We ran DFT-r2SCAN on Cu on Hf's site in monoclinic HfO2 [P21/c] (charge -2, 1 unpaired electron, Cu relaxed off the site) and found that its off-centre shift of copper relative to the lattice site is 0.63 Å.